DFT results

Zr3NO [R-3, no. 148], strained +3.38% in shear between [1-100] and [0001]
functional: HSE06
density of states within about 0.2 eV of the Fermi energy: 0.326 states/eV per atom

ordered Sn0.5625Si0.4375 [P3m1, no. 156]
functional: SevenNet-l3i5 (machine-learned potential)
bulk modulus B_0: 51 GPa

LiNi2Al [P4/mmm, no. 123], fixed MgNi2Al cell
functional: r²SCAN+rVV10
density of states within about 0.2 eV of the Fermi energy: 0.450 states/eV per atom
mean carrier speed at the Fermi energy: 4.933 10⁵ m/s

C2N2Te3 [Pnma], +2.4% biaxial strain in the (100) plane
functional: rVV10
energy difference ΔE with respect to the unstrained lattice: 2.139 meV/atom
mean biaxial stress (tension positive): 0.533 GPa

Pt3Ni3Ge4 [Cm, no. 8]
functional: MACE-MPA-0 (machine-learned potential)
remark: without LO-TO splitting
highest-frequency Γ mode without LO–TO splitting: 252 cm⁻¹

Ta2Nb2CN3 [Cm, no. 8], uniaxial strain ε = -3% along [100]
functional: r2SCAN
density of states within about 0.2 eV of the Fermi energy: 0.307 states/eV per atom
energy difference ΔE with respect to the unstrained lattice: 17.13 meV/atom
uniaxial stress σ (positive in tension): -17.01 GPa

GeBi6Te10 [R-3m, no. 166], biaxial ε_∥ = -3.6%, (0001) plane
functional: r²SCAN+D3(BJ)
energy difference ΔE with respect to the unstrained lattice: 21.08 meV/atom
mean biaxial stress (tension positive): -2.859 GPa

CaMgCo4 [F-43m, no. 216], uniaxial strain ε = -0.75% along [001]
functional: PBEsol
atomic volume: 13.8 Å³ per atom

MoPd [Pm-3m]
functional: MS2
theoretical bandgap: 0.00 eV

NbW4CrN6 [P-6m2], spins ferromagnetic
functional: LDA
remark: doubtful: it includes the strain energy of another functional's geometry
heat of formation: -0.71 eV per atom

Ru4PdGa5 [P4/mmm, no. 123]
functional: PET-MAD-S 1.6 (machine-learned potential)
lowest ω_opt(Γ) (< 0 if imaginary): 56.60 cm⁻¹

YGa12 [Fm-3m, no. 225]
functional: PBEsol
Poisson's ratio from the Hill-averaged bulk and shear moduli: 0.351
polycrystalline longitudinal elastic wave velocity v_l: 3.908 km s⁻¹
transverse sound velocity v_t of the polycrystalline aggregate: 1.873 km s⁻¹
Debye temperature (elastic): 221.6 K

PbGe3SSe3 [Cm, no. 8]
functional: PBEsol
remark: without LO-TO splitting
highest-frequency Γ mode without LO–TO splitting: 206 cm⁻¹

RaZn2P2 [P-3m1]
functional: PET-MAD-S 1.6 (machine-learned potential)
lowest ω_opt(Γ) (< 0 if imaginary): 70.23 cm⁻¹

IrCu5 [R32]
functional: LDA
theoretical bandgap: 0.00 eV

Cd2Si2Sb3P [C2]
functional: PET-MAD-S 1.6 (machine-learned potential)
Hill shear modulus: 26.27 GPa
E_Hill: 67.85 GPa
Poisson's ratio from the Hill-averaged bulk and shear moduli: 0.291
polycrystalline longitudinal elastic wave velocity v_l: 4.194 km s⁻¹
transverse sound velocity v_t of the polycrystalline aggregate: 2.276 km s⁻¹
Debye temperature (elastic): 249.8 K

Fe6PtPdNi2 [P4mm, no. 99]
functional: r2SCAN
magnetic moment: 1.97 μB/atom

rock-salt HgTe [Fm-3m], at 1 GPa
functional: PBEsol
density of states within about 0.2 eV of the Fermi energy: 0.549 states/eV per atom
mean carrier speed at the Fermi energy: 9.028 10⁵ m/s

Hg4Se2STe [I-42m]
functional: PBEsol
heat of formation: -0.17 eV per atom

gadolinium ditelluride [P4/nmm, no. 129], uniaxial strain ε = -1% along [001]
functional: PBEsol
mean ε_trans: 0.220 %

ordered HgS0.2Se0.2Te0.6 [R3m, no. 160], biaxial ε_∥ = -0.8%, (0001) plane
functional: r2SCAN
out-of-plane strain ε_⊥ for the (0001) orientation: 0.680 %

Ba2HgSe2F2 [P-4m2, no. 115]
functional: WC
lowest ω_opt(Γ) (< 0 if imaginary): 46.40 cm⁻¹

Pb4SnSTe4 [I4/mmm, no. 139]
functional: PET-OMAD-S (machine-learned potential)
Hill shear modulus: 19.77 GPa
E_Hill: 51.18 GPa
single-crystal elastic constant C11: 68.16 GPa
single-crystal elastic constant C12: 49.57 GPa
single-crystal elastic constant C13: 5.08 GPa
single-crystal elastic constant C33: 117.7 GPa

LiAg2TlSe2 [P-3m1, no. 164]
functional: PET-OMat-S (machine-learned potential)
heat of formation: -0.42 eV per atom